a-HfO₂ (6.7 OH/nm²), reaction Hf(NO3)4 → Hf(NO3)3* + NO3* at a full inhibitor layer of acetic acid (bound by AcOH + OH* → C2H3O2* + H2O; 6.7 per nm²), less one molecule per cell,, A = 1.19 nm², P = 10 Pa by transition-state theory on HSE06-D3(BJ)//r2SCAN+rVV10 (remark: not checked against measurements; an unconfirmed saddle; one patch of a glass that a learned potential made; the product can fall back, so it assumes a further step that takes 1 s; with estimated vibrations) → log10 of the net rate per site in s⁻¹ at 150 °C, ignoring competing reactions -18.3, log10 of the net rate per site in s⁻¹ at 250 °C, ignoring competing reactions -17.3, log10 of the net rate per site in s⁻¹ at 350 °C, ignoring competing reactions -17.1
clean (0001) surface of ruthenium, reaction [C2H3O2]* + Ru(cymene)(chd) → [C2H3O2]Ru(cymene)* + chd (Ru(cymene)(chd) = (1,3-cyclohexadiene)(p-cymene)ruthenium) at a full inhibitor layer of acetic acid (bound by AcOH → C2H3O2* + ½ H2; 7.6 per nm²), A = 1.57 nm², P = 10 Pa by transition-state theory on rev-vdW-DF2//r2SCAN+rVV10 (remark: not checked against measurements; a spectator ligand has slipped on or left its metal; from a constrained structure, not a true saddle; the constraint may raise the top; with estimated vibrations) → log10 of the net rate per site in s⁻¹ at 150 °C, ignoring competing reactions -34.6, log10 of the net rate per site in s⁻¹ at 250 °C, ignoring competing reactions -28.5